- Ni4CuAuAl10 [C2, No. 5]: LDA DOS within ~0.4 eV of E_F 0.314 states/eV per atom
- Ta3Nb4Co6 (10-11) surface [R-3m, No. 166], 12.6 Å thick film: r2SCAN (remark: doubtful: the cells may be in different spin or electronic states, so their differences needn't come from the stated change) surface formation energy 3.06 J m-2
- HfZrCSi [P4/mmm, No. 123]: PBEsol Debye characteristic temperature from elastic data 448.6 K
- YSc2Sb3 [I4/mmm, No. 139]: PBEsol K_0 69 GPa